Computed values

compound	system	functional	remark	adsorption energy of the reacted state relative to the gas-phase molecule (negative if exothermic) [eV]
GaMe3 adsorbed on Ge(100)-(2×1), with one SH and one H on each dimer, and every SH on the same side of the row	coverage 0.78 per nm², reacted: split into GaC2H7S (with SH from the surface, unbound) and CH3 (on Ge), 1 Ga-C bond opened	RPBE-D3//r²SCAN+rVV10	not checked against measurements; other products may be lower	-0.87
F₂ on clean hexagonal La₂O₃(0001)	coverage 0.83 per nm², reacted: split into 2 × F (on La), 1 F-F bond opened	r²SCAN+rVV10	not checked against measurements	-5.52
MoCl₅ on an unpassivated Si₀.₅Ge₀.₅(100) film surface, buckled dimers, primitive (2×2) reconstruction	coverage 0.82 per nm², reacted: split into MoCl3 (on Ge and Si) and 2 × Cl (on Si), 2 Mo-Cl bonds opened	rev-vdW-DF2//r²SCAN+rVV10	the same calculation in r2SCAN+rVV10 missed its lab check; one random arrangement of the alloy; other products may be lower	-3.65
CF₂ adsorbed on H-terminated 4H-SiC(0001̄), with one H on each top C atom	coverage 1.02 per nm², reacted: CHF2 (with H from the surface, on C)	rev-vdW-DF2//r²SCAN+rVV10	not checked against measurements; other products may be lower	-2.64
O₂ on α-cristobalite SiO₂ (101) with 4.9 Si-H groups per square nanometre	coverage 0.61 per nm², reacted: O2H (with H from the surface, on Si)	HSE06-D3//r²SCAN+rVV10	not checked against measurements; other products may be lower	-2.30
SiMe3(OMe) adsorbed on bare monoclinic ZrO2(-111)	coverage 0.75 per nm², reacted: split into SiC3H9 (on O) and CH3O (on Zr), 1 Si-O bond opened	HSE06-D3//r²SCAN+rVV10	not checked against measurements; other products may be lower	-2.37
SiH2(NHtBu)2 adsorbed on bare β-Si3N4(0001)	coverage 0.67 per nm², reacted: split into SiC8H19N2 (on N and Si), H (on Si) and 2 × H (on N), 1 Si-H and 2 N-H bonds opened	RPBE-D3//r²SCAN+rVV10	not checked against measurements; the surface is metastable, as it has a lower form; other products may be lower	-6.06
SiMe3Cl adsorbed on fluorinated anatase TiO2(001), with 4.7 terminal F per nm²	coverage 0.78 per nm², reacted: split into SiC3H9 (on F) and Cl (on Ti), 1 Si-Cl bond opened	RPBE-D3//r²SCAN+rVV10	not checked against measurements; the real surface's reconstruction is left out; other products may be lower	-0.65
CF₂ on AlN(101̄0) capped by one F per surface Al and one H per surface N	coverage 1.08 per nm², reacted: CF3 (with F from the surface, on Al)	ωB97M-V//r²SCAN+rVV10	not checked against measurements; other products may be lower	-0.32
SiH(NMe2)3 adsorbed on bare GaN(10-10)	coverage 1.01 per nm², reacted: split into SiC4H13N2 (on Ga and N) and C2H6N (on Ga), 1 Si-N bond opened	rev-vdW-DF2//r²SCAN+rVV10	not checked against measurements; other products may be lower	-3.01
tricarbonyl(1,3-cyclohexadiene)ruthenium adsorbed on bare Cu2O(111)	coverage 0.81 per nm², reacted: split into RuC3O3 (on Cu and O) and C6H8 (on Cu), 4 Ru-C bonds opened	r²SCAN+rVV10	not checked against measurements; other products may be lower	-1.89
SiMe3(NMe2) adsorbed on bare rutile GeO2(110)	coverage 0.93 per nm², reacted: split into SiC3H9 (on O) and C2H6N (on Ge), 1 Si-N bond opened	RPBE-D3//r²SCAN+rVV10	not checked against measurements; depends on the slab's thickness; other products may be lower	-1.82